{"compound": "CaYNiGa3", "space_group": "I-4m2", "method": "GGA-PBEsol", "volume per atom [Å3/atom]": 19.9}
{"compound": "Ti2FeAl3", "space_group": "R-3m", "method": "r²SCAN", "volume per atom [Å3/atom]": 15.1}